InGaZnO4 (space group P2/m, monoclinic), Li-N pair (LiZn–NO), S = 1/2 center in charge state -1 on the O site (2 Ga + 2 Zn, d_avg = 2.03 Å), symmetry close to Cs, host with ordered rows of Ga and Zn by r2SCAN on HSE06 geometries => total spin-up minus spin-down population of the Ga atoms -0.02 electrons, total spin-up minus spin-down population of the In atoms 0.00 electrons, total spin-up minus spin-down population of the Li atoms 0.01 electrons, total spin-up minus spin-down population of the N atoms 0.86 electrons, total spin-up minus spin-down population of the O atoms 0.14 electrons, total spin-up minus spin-down population of the Zn atoms 0.01 electrons